DFT results

With r2SCAN meta-GGA, we obtain for zinc-blende CoO in F-43m a ΔEf of -1.1 eV per atom. Measurements on CoO (Fm-3m) find a formation enthalpy of -237.9 kJ/mol.
Calculations on Y8C3I9 in #12 with DFT-LDA yield a ΔEf of -1.2 eV per atom.
Calculations on Y2Ti3MoO12 in P21 with r2SCAN meta-GGA yield a ΔEf of -3.3 eV per atom.
Calculations on Ga3As2SCl in R3m with vdW-DF3-opt2 yield a ΔEf of -0.6 eV per atom.
With r2SCAN meta-GGA, we obtain for Hf2ZrPd in P4/mmm a ΔEf of -0.3 eV per atom.
Calculations on KBr2Cl in #11 with r2SCAN meta-GGA yield a ΔEf of -1.1 eV per atom.
Calculations on Ir2Pt2B in #156 with r2SCAN meta-GGA yield a ΔEf of -0.1 eV per atom.
Calculations on Nd3CuSnS7 in #173 with DFT (PBEsol) yield a ΔEf of -1.5 eV per atom.